Computed values

clean Ru(0001) surface, reaction HfCl4 → HfCl3* + Cl* at a full inhibitor layer of acetone (bound by acetone → C3H5O* + ½ H2; 4.4 per nm²), less one molecule per cell,, simulation cell cross-section 1.57 nm²; optB88-vdW//r2SCAN+rVV10 (remark: not checked against measurements; from a constrained structure, not a true saddle; the inhibitors move aside, over an unknown barrier); transition-state energy referenced to the reactants at infinite separation -1.25 eV; ΔE‡ shift of the TS level by the inhibitor (inhibited − uninhibited, best site on each) 1.00 eV
amorphous HfO2 with 6.7 OH per nm², reaction [C4H9S]* + ZnEt2 → Et* + [C4H9S]ZnEt (ZnEt2 = diethylzinc) at a full inhibitor layer of butanethiol (bound by BuSH + OH* → C4H9S* + H2O; 3.3 per nm²), 1.19 nm² cell; optB88-vdW//r2SCAN+rVV10 (remark: not checked against measurements; in the adsorbed product the ligand only bridges to the surface; one patch of a glass that a learned potential made); adsorbed-product state energy with respect to the isolated reactants -0.06 eV
bare TiN(100), dicarbonyl(cyclopentadienyl)(ethyl)ruthenium adsorbed, 1.16 nm² cell; r2SCAN+rVV10; change in the surface-normal dipole moment per cell on adsorption, positive if its positive end is on the vacuum side -0.12 e Å; ΔWF upon adsorption 0.16 eV; ZPE correction to the adsorption energy -0.04 eV; ΔS_ads^harm at 250 °C, 1 bar -221 J/(mol K)
(0001)-oriented wurtzite ZnO with a hydroxyl-terminated surface carrying 5.6 bridged OH groups/nm², MoO2Cl2 adsorbed on a full inhibitor layer of aniline (bound by aniline + OH* → C6H6N* + H2O; 4.9 per nm²), at a gas pressure of 10 Pa, in a 1.44 nm² simulation cell; transition-state theory on optB88-vdW//r2SCAN+rVV10 (remark: not checked against measurements; the polar slab has an unscreened field; with estimated vibrations); log10 of the equilibrium fractional coverage by the intact molecule at 400 °C, ignoring reactions -10.0
amorphous SiO2 with 4.1 OH per nm², reaction O-H* + Ru(EtCp)2 → O-Ru(EtCp)* + EtCpH (Ru(EtCp)2 = bis(ethylcyclopentadienyl)ruthenium) at a full inhibitor layer of phenylphosphonic acid (bound by PhPO3H2 + OH* → PC6H6O3* + H2O; 3.4 per nm²), less one molecule per cell,, 1.45 nm² cell, gas at 10 Pa; transition-state theory on ωB97M-V//r2SCAN+rVV10 (remark: not checked against measurements; from a constrained structure, not a true saddle; one patch of a glass that a learned potential made; the separated products may be too high; the slab has a lower form; with estimated vibrations); log10 of the site-normalised net rate (s⁻¹) at 150 °C, parallel reactions not considered -23.1; log10 of the site-normalised net rate (s⁻¹) at 250 °C, parallel reactions not considered -19.4; log10 of the site-normalised net rate (s⁻¹) at 350 °C, parallel reactions not considered -16.8
bare cubic TaN(100), distorted, reaction MoO2(acac)2 → C10H13MoO6* + H* (by C-H scission, on the surface's metal atoms; MoO2(acac)2 = bis(acetylacetonato)dioxomolybdenum), 1.54 nm² cell; optB88-vdW//r2SCAN+rVV10 (remark: r2SCAN+rVV10 missed its lab check on barriers; a structure isn't fully relaxed; crowded by its periodic images; its electronic state is in doubt; other bonds change too; the ideal slab's distortion is peculiar to this cell); transition-state energy referenced to the reactants at infinite separation -7.02 eV
bare W(110), reaction HfCl4 → HfCl3* + Cl* at a full inhibitor layer of 1-octanethiol (bound by OctSH → C8H17S* + ½ H2; 6.1 per nm²), less one molecule per cell,, 1.48 nm² cell, gas at 10 Pa; transition-state theory on r2SCAN+rVV10 (remark: not checked against measurements; from a constrained structure, not a true saddle; the inhibitors move aside, over an unknown barrier; the top may be a constrained point on the way into the layer; with estimated vibrations); activation energy of the reaction from the adsorbed state, from the local Arrhenius slope at 250 °C 1.18 eV; log10 A (s⁻¹), reaction from the adsorbed state, 250 °C 12.1; log10[k(250 °C)/s⁻¹] for the adsorbed precursor state reacting 0.7; log10 of the back-reaction rate constant in s⁻¹ at 250 °C 0.5; log10 of the site-normalised forward rate (s⁻¹) at 250 °C, reverse step neglected -9.5
a-MoO₃ (4.1 OH nm⁻²), modelling the native oxide of molybdenum, bearing the surface product of O-H* + MoO₂Br₂ → O-MoO₂Br* + HBr, reaction MoO2Br* + H2 → MoHOBr(OH)*, simulation cell cross-section 1.46 nm²; optB88-vdW//r2SCAN+rVV10 (remark: not checked against measurements; from a constrained structure, not a true saddle; one patch of a glass that a learned potential made; the precursor's own reaction is doubtful; the reference surface relaxed to a lower form); transition-state energy referenced to the reactants at infinite separation 1.84 eV
clean Mo(110) surface, reaction Mo(CO)6 → Mo(CO)5* + CO* at a full inhibitor layer of 3-hexyne (bound by hexyne → C6H9* + ½ H2; 3.3 per nm²), less one molecule per cell,, at a gas pressure of 10 Pa, in a 1.54 nm² simulation cell; transition-state theory on rev-vdW-DF2//r2SCAN+rVV10 (remark: not checked against measurements; from a constrained structure, not a true saddle; other bonds change too; the inhibitors move aside, over an unknown barrier; the top may be a constrained point on the way into the layer; with estimated vibrations); log10[k(250 °C)/s⁻¹] for the adsorbed precursor state reacting 10.6; log10 of the back-reaction rate constant in s⁻¹ at 250 °C -16.3; lg of the reactive collision probability at the surface at 250 °C -5.7
disordered RuO₂/Ru(0001) with 3.8 OH nm⁻², a stand-in for ruthenium's native oxide, reaction C3H9OSi* + H2 → C3H10OSi + H* at a full inhibitor layer of (dimethylamino)trimethylsilane (bound by SiMe3(NMe2) + H* → SiC3H9* + C2H7N; 2.5 per nm²), at a gas pressure of 10 Pa, in a 1.57 nm² simulation cell; transition-state theory on r2SCAN+rVV10 (remark: this method missed its lab check on layers' densities and losses; an unconfirmed saddle; one patch of a glass that a learned potential made; the loss may only thin the layer; the saddle covers only part of the step; the top comes before the co-reactant splits; with estimated vibrations); log10 of the site-normalised net rate (s⁻¹) at 150 °C, parallel reactions not considered -2.2; log10 of the site-normalised net rate (s⁻¹) at 250 °C, parallel reactions not considered -0.3; log10 of the site-normalised net rate (s⁻¹) at 350 °C, parallel reactions not considered 0.8; log10 of the site-normalised net rate (s⁻¹) at 450 °C, parallel reactions not considered 1.3
Si(100)-(2×1), with one NH2 and one H on each dimer, and every NH2 on the same side of the row, reaction N-H* + RuO4 → N-RuO3(OH)*, 1.18 nm² cell; HSE06-D3(BJ)//r2SCAN+rVV10 (remark: not checked against measurements); adsorbed-product state energy with respect to the isolated reactants 0.06 eV
bare amorphous Al2O3, reaction Ru(dmbd)(CO)3 → Ru(dmbd)(CO)2* + CO (Ru(dmbd)(CO)3 = tricarbonyl(2,3-dimethylbutadiene)ruthenium), 1.11 nm² cell; ωB97M-V//r2SCAN+rVV10 (remark: r2SCAN+rVV10 missed its lab check on barriers; one patch of a glass that a learned potential made); transition-state energy relative to the adsorbed state 1.45 eV; transition-state energy referenced to the reactants at infinite separation 0.31 eV
hydroxylated monoclinic ZrO2(-111), with 4.5 bridging OH per nm², carrying the product of O-H* + MoCp2H2 → O-MoH2(C5H5)* + CpH, reaction MoH2(C5H5)* + H2 → MoH3* + CpH, simulation cell cross-section 1.33 nm²; rev-vdW-DF2//r2SCAN+rVV10 (remark: not checked against measurements; the saddle covers only part of the step); transition-state energy relative to the adsorbed state 0.55 eV; transition-state energy referenced to the reactants at infinite separation 0.43 eV; maximum barrier from a local minimum on the reaction path 0.62 eV
hydroxylated h-La₂O₃(0001) with 10.0 OH nm⁻², reaction [C4H9S]* + MoO2Cl2 → Cl* + [C4H9S]MoO2Cl at a full inhibitor layer of butanethiol (bound by BuSH + OH* → C4H9S* + H2O; 5.8 per nm²), less one molecule per cell,, simulation cell cross-section 1.20 nm²; optB88-vdW//r2SCAN+rVV10 (remark: not checked against measurements; from a constrained structure, not a true saddle; other bonds change too; the products lie above the transition state; the slab has a lower form; the surface has many forms, and lower ones may exist); transition-state energy referenced to the reactants at infinite separation -0.60 eV
a-TiO₂:OH (4.1 per nm²) with O-Ru(dmpd)* from the O-H* + Ru(dmpd)2 → O-Ru(dmpd)* + Hdmpd step, reaction Ru(dmpd)* + H2 → RuH(dmpd)* + H* (with that H on an atom that held the fragment), simulation cell cross-section 1.46 nm²; optB88-vdW//r2SCAN+rVV10 (remark: not checked against measurements; one patch of a glass that a learned potential made; the precursor's own reaction is doubtful); transition-state energy relative to the adsorbed state 0.60 eV; transition-state energy referenced to the reactants at infinite separation 0.21 eV; adsorbed-product state energy with respect to the isolated reactants -0.53 eV
clean Cu(110) surface, reaction C5H14NSi* → CH2* + C4H12NSi* at a full inhibitor layer of (dimethylamino)trimethylsilane (bound by SiMe3(NMe2) → SiC5H14N* + ½ H2; 1.9 per nm²), simulation cell cross-section 1.08 nm²; rev-vdW-DF2//r2SCAN+rVV10 (remark: r2SCAN+rVV10 missed its lab check on layers' densities and losses; the saddle may be that of another motion); E_a 1.36 eV
H/Si₀.₅Ge₀.₅(100)-(2×1) (two H per dimer, one on each atom), reaction Si-H* + SiH3Cl → Si-SiH3* + HCl, at a gas pressure of 10 Pa, in a 1.22 nm² simulation cell; transition-state theory on optB88-vdW//r2SCAN+rVV10 (remark: r2SCAN+rVV10 missed its lab check on sticking probabilities; one random arrangement of the alloy; with estimated vibrations); log10 of the site-normalised net rate (s⁻¹) at 150 °C, parallel reactions not considered -15.3; log10 of the site-normalised net rate (s⁻¹) at 250 °C, parallel reactions not considered -12.0; log10 of the site-normalised net rate (s⁻¹) at 350 °C, parallel reactions not considered -9.8; log10 of the site-normalised net rate (s⁻¹) at 450 °C, parallel reactions not considered -8.2
4H-SiC(0001) with each outermost Si atom capped by a single OH, (cyclopentadienyl)tris(dimethylamido)hafnium adsorbed, simulation cell cross-section 0.98 nm²; r2SCAN+rVV10 (remark: not checked against measurements; on the hexagonally stacked one of this polytype's two terraces); non-dissociative adsorption energy (negative if bound) -0.78 eV
bare Cu(111) versus methylated amorphous SiO2 (a model of SiOCH), with 2.8 Si-CH3 and 1.4 OH per nm², initial uptake of tris(tert-butoxy)(hydroxy)silane with no inhibitor, precursor at 10 Pa; transition-state theory on optB88-vdW//r2SCAN+rVV10 (no better than guessing on published processes) (remark: r2SCAN+rVV10 missed its lab check on sticking probabilities; first steps on ideal surfaces, not a film's selectivity; one patch of a glass that a learned potential made; the slab may have a lower form; this approach missed its lab check on selectivity); log10(R_Cu(111)/R_SiOCH) for uptake at 150 °C 4.4; log10(R_Cu(111)/R_SiOCH) for uptake at 250 °C 4.1; log10(R_Cu(111)/R_SiOCH) for uptake at 350 °C 3.8
wurtzite CoO(0001) with 5.7 bridging OH per nm² (a model of cobalt's native oxide), reaction Mo(NtBu)2(NMe2)2 → Mo(NtBu)2(NMe2)* + NMe2* (Mo(NtBu)2(NMe2)2 = bis(tert-butylimido)bis(dimethylamido)molybdenum), 1.40 nm² cell; r2SCAN+rVV10 (remark: this method missed its lab check on barriers; a lower path may exist); transition-state energy relative to the adsorbed state 1.16 eV; transition-state energy referenced to the reactants at infinite separation -0.78 eV
clean Co(0001) surface, MoCl5 adsorbed on a full inhibitor layer of butanal (bound by butanal → C4H7O* + ½ H2; 6.1 per nm²), at a gas pressure of 10 Pa, in a 1.47 nm² simulation cell; transition-state theory on optB88-vdW//r2SCAN+rVV10 (remark: not checked against measurements; the adsorbed precursor is ionized, so this holds only at about one per cell; with estimated vibrations); log10 of the equilibrium fractional coverage by the intact molecule at 400 °C, ignoring reactions -5.8